{"formula": "Hf₅ScN₆ (021) surface", "sg": "C2/m, no. 12", "xc": "RPA, on RPBE's structures", "E_ads^RPA(CO) [eV]": -2.63}
{"formula": "TiTl₂Ge₃O₉", "sg": "P6₃/m, no. 176", "case": "V_O (q = 0) center, in the oxygen-rich limit", "xc": "HSE06", "formation energy [eV]": 3.04}
{"formula": "Pd₆B (133̄) surface", "sg": "C2/c, no. 15", "xc": "RPBE", "work function [eV]": 4.86}
{"formula": "umangite (Cu₃Se₂)", "xc": "r2SCAN", "remark": "the magnetic order is undecided", "magnetic moment [Bohr magnetons per atom]": 0.11}
{"formula": "Hg₃TeSe₂", "sg": "Cc, no. 9", "xc": "r2SCAN+rVV10", "theoretical energy band gap [eV]": 0.00}
{"formula": "ZnNiSi2O6", "sg": "Pbca", "xc": "r2SCAN+U", "cell volume per atom [Å³/atom]": 10.7}
{"formula": "barite-type BaSeO₄ (210) surface", "case": "atoms: as cut", "xc": "G0W0@r2SCAN, with the vacuum from r2SCAN", "quasiparticle ionisation energy (IE) from G_0W_0 [eV]": 9.35, "electron affinity χ at the G_0W_0 level [eV]": 1.85}
{"formula": "Hg₂MgSe₂S", "sg": "Cmc2₁, no. 36", "case": "V_S (q = 0) center", "xc": "HSE06", "change in net magnetic moment per vacancy [Bohr magnetons]": 0.00}
{"formula": "He2Ba2CuScO4", "sg": "P4/mmm", "xc": "r2SCAN", "calculated density [g/cm^3]": 5.26, "E_compound − E_competing phases [meV/atom]": 216, "cohesive energy per atom [eV per atom]": 4.36}
{"formula": "InNiY₂Ge₅ (102) surface", "sg": "Amm2, no. 38", "case": "NSP calculation", "xc": "r2SCAN", "surface formation energy [J/m²]": 1.04}
{"formula": "Ga₁₅NiSi₁₆O₄₈ (101̄1) surface", "sg": "P31m, no. 157", "xc": "r2SCAN", "surface formation energy [J/m²]": 1.24}
{"formula": "In₂Au₉La₃ (013) surface", "sg": "Immm, no. 71", "xc": "r2SCAN", "remark": "perhaps lowered by a distortion", "surface formation energy [J/m²]": 0.86}
{"formula": "Mo₃Ti₃B₄ (120) surface", "sg": "Amm2, no. 38", "xc": "r2SCAN", "surface formation energy [J/m²]": 3.30}
{"formula": "Pt₂Ca₃Ge₃", "sg": "Cmcm, no. 63", "xc": "r2SCAN", "magnetic moment [Bohr magnetons per atom]": 0.00}
{"formula": "SnCdCu₂Se₂S₂", "sg": "C2, no. 5", "case": "Pdᵢ center", "xc": "the study of a defect (r2SCAN, against HSE06's band edges)", "E_form (mid-gap Fermi level, growth conditions favoring the defect) [eV]": 1.60, "formation energy of the interstitial with the Fermi level at midgap, referenced to the pure element [eV]": 0.94}
{"formula": "AlCuP₂S₆", "sg": "R3, no. 146", "xc": "HSE06", "theoretical lowest direct bandgap [eV]": 3.35}